Calculated properties

When Pt4Bi7Sb [R3, no. 146] (-1.6% biaxial strain in the (0001) plane) is calculated with PBEsol, the density of states N(E) averaged over approximately E_F ± 0.4 eV is 0.338 states/eV per atom, the strain energy per atom is 4.842 meV/atom and the average in-plane normal stress (+ tensile, − compressive) is -2.149 GPa.
We ran LDA on AlB5As6 [Amm2, no. 38] (at 1 GPa) (remark: doubtful) and found that its density of states N(E) averaged over approximately E_F ± 0.4 eV is 0.081 states/eV per atom.
We ran PBE+D3(BJ) on Sn2S2SeTe [P3m1] and found that its density of states N(E) averaged over approximately E_F ± 0.4 eV is 0.265 states/eV per atom.
We ran PBEsol on ordered RuSn0.5Si0.5 [P-6m2, no. 187] and found that its density of states N(E) averaged over approximately E_F ± 0.4 eV is 1.116 states/eV per atom.